Computed values

HSE06 run on cubic AuAgZn₂ (Fm3̄m, No. 225) finished: bulk modulus B = 112 GPa
PBEsol run on rhombohedral Ti₃MoC₃N (R3m, No. 160) finished: bulk modulus B = 299 GPa